Q: What does r2SCAN give for nitrogen substituting for oxygen in amorphous InGaZnO4 generated with a cooling rate of 270 K/ps (at an O site originally bonded to Ga at 1.89 Å, Zn at 2.04 Å, Zn at 2.04 Å, Zn at 2.10 Å) (remark: a learned potential made the glass; not checked against measurements, and a related check on crystals missed; the RPA puts such levels lower in energy; one site in one model; may include the glass's own relaxation)?
A: The (+1/-1) thermodynamic transition level below the conduction band edge is 0.44 eV.